Q: What does rMS-RPBEl give for tetragonal Ti2Si in I4/mcm, tetragonal?
A: The average DOS within approximately ±0.4 eV of the Fermi level is 0.599 states/eV per atom.

Q: What does PET-OMAD-S (machine-learned potential) give for Hf4Ir3Rh3 in Cmme (2 + 2 superlattice)?
A: The E_form is -0.72 eV/atom.

Task: estimate the r2SCAN-L result for Pt2InGaSi2 in P-4m2 (1 + 1 superlattice).
Answer: average DOS within approximately ±0.4 eV of the Fermi level 0.335 states/eV per atom

Q: What does r²SCAN give for orthorhombic LaYNi2Au in Amm2, orthorhombic (1 + 1 superlattice)?
A: The mean separation ⟨d⟩ between yttrium and its 10 closest neighbors is 3.021 angstrom.

Task: estimate the r2SCAN+rVV10 result for orthorhombic BiNbO4 in Cmc2_1, orthorhombic.
Answer: 50th-percentile optical transition energy 6.187 eV

Task: estimate the SevenNet-0 (machine-learned potential) result for monoclinic Ru2BiSb in P2_1/c, monoclinic (2 + 2 superlattice).
Answer: bulk elastic modulus 122 GPa

Task: estimate the HISS result for Pt2B in P63/mmc.
Answer: average DOS within approximately ±0.4 eV of the Fermi level 0.410 states/eV per atom

Q: What does r²SCAN give for monoclinic Sr2Al2Sn3 in C2/m, monoclinic?
A: The calculated band gap is 0.00 eV.

Q: What does GGA-PBEsol give for monoclinic ordered Cs1.5Rb0.5Sn2BiSb in Cm, monoclinic (1 + 1 superlattice)?
A: The E_form is -0.32 eV/atom.

Q: What does RPA@r2SCAN give for cubic perovskite BaNbO3?
A: The E_form is -3.06 eV/atom.

Q: What does HSE give for trigonal ordered Mo0.5W0.5O3 in P3, trigonal (2 + 2 superlattice)?
A: The atomic volume is 12.2 A^3/atom.

Task: estimate the SOGGA result for orthorhombic Pd4Si in Cmmm, orthorhombic.
Answer: average DOS within approximately ±0.4 eV of the Fermi level 0.477 states/eV per atom